We ran r²SCAN+rVV10 on CsCuZnS2 (Cmme) and found that its electrons per atom (filled shells, S 3p) is 5.2 and its band centre from the valence band top (filled shells, S 3p) is -2.84 eV. When InVF4 (C2/c) is calculated with r²SCAN+U, the electrons per atom (filled shells, F 2p) is 5.6 and the band centre from the valence band top (filled shells, F 2p) is -5.52 eV. When K3Pu2HfSe6 (C2/m) is calculated with r²SCAN+rVV10, the electrons per atom (filled shells, K 3p) is 6.0, the band centre from the Fermi level (filled shells, K 3p) is -15.31 eV, the electrons per atom (filled shells, Pu 6d) is 1.9, the electrons per atom (filled shells, Pu 5f) is 5.5, the band centre from the Fermi level (filled shells, Pu 5f) is -0.94 eV and the electrons per atom (filled shells, Hf 5d) is 2.6. When ScMgNi2 (P4/mmm) is calculated with r²SCAN, the electrons per atom (filled shells, Sc 3d) is 2.0, the band centre from the Fermi level (filled shells, Sc 3d) is -2.22 eV, the electrons per atom (filled shells, Ni 3d) is 9.0 and the band centre from the Fermi level (filled shells, Ni 3d) is -1.89 eV.